Ag2Cu [Fmmm, No. 69] was studied in SevenNet-l3i5 (machine-learned potential), where its formation energy per atom equals 0.0 eV atom⁻¹.
Na3NbSe4 [I-43m, No. 217] was studied in PET-OMAD-S (machine-learned potential), where its formation energy per atom equals -0.9 eV atom⁻¹.
Within DFT (LDA), W2V2S5Te3 [Pm, No. 6] is found to have a formation energy per atom of -0.7 eV atom⁻¹.
Within PET-OMat-S (machine-learned potential), Fe6CoPd5 [Immm, No. 71] is found to have a formation energy per atom of 0.0 eV atom⁻¹.